First-principles data

- BaRhCoSn2 in P4/nmm: PBEsol mean atomic volume 21.7 A^3/atom
- Ba2Si3 in Cmcm, #63: PET-OMat-S (machine-learned potential) mean atomic volume 27.8 A^3/atom